Relaxed structures from a DFT study of Ruddlesden-Popper Sr2TiO4 with 2 Pb for Sr in 4 formula units; lowest arrangement found, stress-free

They can include metastable forms, forms that only their symmetry keeps from distorting, and reference structures, such as a clean host or a free molecule. Many lattices were held, and may come from another functional. Learned potentials proposed many of the starting structures, and made any amorphous part.

A crystal, started in the Ruddlesden–Popper n = 1 structure (PbSr3Ti2O8), relaxed in PBEsol with the lattice free:
{"group": "P-1", "cell": {"a": 5.495, "b": 5.502, "c": 12.583, "alpha": 88.85, "beta": 89.14, "gamma": 89.65}, "sites": [["O", "2i", 0.001, 0.736, 0.591], ["O", "2i", 0.0429, 0.2522, 0.0921], ["O", "2i", 0.2343, 0.9895, 0.7453], ["O", "2i", 0.2362, 0.4828, 0.7515], ["O", "2i", 0.2565, 0.5194, 0.2535], ["O", "2i", 0.2615, 0.0153, 0.2599], ["O", "2i", 0.4873, 0.2481, 0.5899], ["O", "2i", 0.495, 0.1932, 0.903], ["Pb", "2i", 0.4807, 0.2388, 0.0957], ["Sr", "2i", 0.0006, 0.7501, 0.396], ["Sr", "2i", 0.0054, 0.7575, 0.1059], ["Sr", "2i", 0.4973, 0.7456, 0.6063], ["Ti", "2i", 0.0014, 0.254, 0.2536], ["Ti", "2i", 0.4966, 0.2459, 0.7445]]}
